| Compound | Space group | System | Theory | Remark | Result |
|---|---|---|---|---|---|
| the reaction Ti(CH3)Cl* → TiCl* + CH3* on Si-terminated C49-TiSi2(021) (axes a < c < b) | - | - | harmonic transition-state theory on RPBE//rev-vdW-DF2 | the barrier may be too low, as DFT didn't follow the whole path | base-10 logarithm of the forward reaction rate constant in s⁻¹ at 200 °C 11.9; base-10 logarithm of the forward reaction rate constant in s⁻¹ at 300 °C 12.0; base-10 logarithm of the forward reaction rate constant in s⁻¹ at 400 °C 12.1; log10 of the reverse rate coefficient in s⁻¹ per surface site at 300 °C, for unit coverages of the reacting species 5.4 |
| isolated neutral Si–Cl atom pair | - | lowest-lying state found, unrestricted orbitals | scalar-relativistic MP2 | unlike r2SCAN's | net number of unpaired electrons at 0.5 Å 1 |
| a-Si3N4 with 4.3 NH2/nm² and 4.3 NH/nm² | - | reaction NH2* + BuNH2 → C4H10N* + NH3 (BuNH2 = butylamine), 1.16 nm² supercell | r²SCAN+rVV10 | this method missed its lab check on barriers; a higher saddle may lie on the way; its edge-sharing tetrahedra may be unusually reactive; one patch of a glass that a learned potential made; the slab has a lower form | activation energy from the adsorbed state 1.83 eV; ETS − E(separated reactants) 0.91 eV |
| gaseous GeMe3(OAc) | - | name: (acetato)trimethylgermane | r²SCAN-D4//ωB97X-D3(BJ) | not checked against measurements | ionization energy without geometry relaxation 9.33 eV; IP_ad 8.55 eV |
| cubic BN | - | nitrogen–boron divacancy (V(N)–V(B)), charge +1, spin 1/2, about Cs symmetry, nucleus: N with 3 B at 1.47 to 1.50 Å, 2.74 Å from the atom with the most spin, mean of 2 alike | DD-PBE0 on HSE06 geometries | - | ¹⁴N Fermi contact hyperfine constant 12.7 MHz; b(¹⁴N) in A∥ = a + 2b 5.37 MHz; ¹⁴N quadrupole coupling constant e²qQ/h -2.19 MHz; ∫(ρ↑ − ρ↓) dV over the atom's Voronoi cell 0.096 electrons |
| Al(CH3)3Cl_ads on molybdenum (110) | - | - | rev-vdW-DF2 | this method missed its lab check; a pose with a barely broken bond is lower; some starts fell apart, so it may be short-lived | formation energy w.r.t. Al(s) + CH4(g) + HCl(g) + H2(g) -0.80 eV |
| HfAl | No. 63 | interstitial hafnium (Hf(i)) | RPBE | the same calculation in r2SCAN missed its lab check on diffusion in compounds; its lowest form is Hf on Al's site plus Al interstitial; a lower path may exist | activation energy for migration along [010] 1.86 eV; activation energy for diffusion along b (formation + migration), stoichiometric crystal at 300 °C 5.57 eV; migration barrier along the b axis relative to the lowest metastable state on the path 1.48 eV |
| a free-standing (101) film of 12 cation layers cut from polar orthorhombic (Pca21) ZrO2 | - | polar axis c, with 3 H2O taken up on each face and 1 × (H⁺ taken off on the positive face and H⁺ added on the negative face) per 37 Å² cell | r²SCAN+rVV10 | not checked against measurements | cation-plane spacing d(7–8), numbered inwards from the face at the positive end of the polarisation 1.829 Å; cation-plane spacing d(8–9), numbered inwards from the face at the positive end of the polarisation 1.829 Å; cation-plane spacing d(9–10), numbered inwards from the face at the positive end of the polarisation 1.836 Å; cation-plane spacing d(10–11), numbered inwards from the face at the positive end of the polarisation 1.825 Å; cation-plane spacing d(11–12), numbered inwards from the face at the positive end of the polarisation 1.817 Å |
| a-HfO2 with a surface OH coverage of 6.7 per nm² | - | reaction O-H* + HfCp2Cl2 → O-Hf(C5H5)Cl2* + CpH (HfCp2Cl2 = dichlorobis(cyclopentadienyl)hafnium) at a full inhibitor layer of butanethiol (bound by BuSH + OH* → C4H9S* + H2O; 3.3 per nm²), less one molecule per cell,, 1.19 nm² supercell | r²SCAN+rVV10 | not checked against measurements; from a constrained structure, not a true saddle; one patch of a glass that a learned potential made | ETS − E(separated reactants) 0.33 eV; activation energy from the adsorbed state 1.16 eV; change in transition-state energy on inhibition, inhibited minus uninhibited, most favourable site on each surface 1.04 eV |
| GaAs | - | hydrogen at an interstitial site next to a silicon-for-gallium substitution (H(i)–Si(Ga)), charge 0, atom: As with 3 Ga at 2.46 Å and 1 Si at 2.80 Å, 2.8 Å from the defect | HSE06 ΔSCF on r²SCAN geometries | such values missed their lab check; one k-point can split like atoms by about 0.3 eV | ΔBE(As 3d) vs. defect-free bulk -0.30 eV |
| a regular Al-O bond near the interface of Al2O3 on GaN(0001) | - | 1.6 Å into the amorphous Al2O3 from interface 1, the Ga face, (0001), of GaN against Al2O3, total charge 0, reaction: among the atoms of Al-O + H2, a step that breaks Ga-O, O-Al and H-H and forms Ga-H and O-H | r2SCAN | one path at one site in one model; not checked against measurements | ΔE = E_final − E_initial 0.49 eV |
| N_O in amorphous In-Zn oxide (In:Zn = 2:1) | - | at the oxygen site with four indium nearest neighbours at 2.05, 2.10, 2.20 and 2.34 Å prior to defect formation | DD-PBE0 | a learned potential made the glass; not checked against measurements, and a related check on crystals missed; one site in one model | ΔE for filling V_O with ½N2 (q = 0 → -1, EF = E_CBM, negative if favorable) 1.99 eV; ΔE for filling V_O with ½N2 (q = +2 → -1, EF = E_CBM, negative if favorable) 3.12 eV |